Computed values

Compound; Symmetry; Case; Theory; Remark; Formation energy [eV]
D03 Cu3Al; -; neutral vacancy on the Cu sublattice (V_Cu) (next to 4 Al and 4 Cu), 32-site supercell, μ_Al at the Al-rich limit; PBEsol; doubtful: it includes the strain energy of another functional's geometry; 0.68
Ge3Si3N8; C2; neutral Cu interstitial, 28-atom cell, from the pure elements; MACE-MPA-0 (machine-learned potential); -; 4.70
HfTa2NbC4; I4/mmm; neutral Hf vacancy, 32-atom cell, from the pure elements; MACE-MPA-0 (machine-learned potential); -; 5.94
Si2CGe; R3m, rhombohedral; neutral C antisite on the Ge site (C_Ge), 28-atom supercell, referenced to the pure elements; PBE+D3(BJ); doubtful: it includes the strain energy of another functional's geometry; -0.99
In2SbAs; P-4m2; neutral As-on-In antisite (next to 4 As), 32-atom cell, from the pure elements; r2SCAN; -; 2.05
HfTi7Si8; Pm, monoclinic; neutral vacancy on the Si sublattice (V_Si) (site 7 of 8), 32-atom supercell, referenced to the pure elements; PBEsol; -; 2.91
calcite-type InBO3; R-3c; neutral O vacancy, 40-atom cell, from the pure elements; PBE+D3; doubtful: it includes the strain energy of another functional's geometry; 5.43
CdHgTe2; R3m, rhombohedral; neutral Hg antisite on the Te site (Hg_Te) (next to 3 Cd and 1 Hg), 28-atom supercell, referenced to the pure elements; PBE; -; 1.77
WMo2S2Se4; -; neutral vacancy on the Mo sublattice (V_Mo) (next to 6 Se) in a sheet, 27-atom supercell, referenced to the pure elements; PET-OMat-S (machine-learned potential); -; 4.81
Ti2HfCN2; I4/mmm, tetragonal; neutral vacancy on the Ti sublattice (V_Ti), 30-atom supercell, referenced to the pure elements; PBE; doubtful: it includes the strain energy of another functional's geometry; 3.59
CaZn5O6; P3m1, trigonal; neutral vacancy on the Zn sublattice (V_Zn) (site 3 of 5), 36-atom supercell, referenced to the pure elements; r2SCAN+D3(BJ)-ATM; doubtful: it includes the strain energy of another functional's geometry; 6.33
MoSeTe; P-3m1, trigonal; neutral Te antisite on the Se site (Te_Se), (0001) biaxial strain ε = +1.2% (indexed on the ordered crystal's axes), 24 atoms per cell, elemental reference states; rev-vdW-DF2; -; 0.52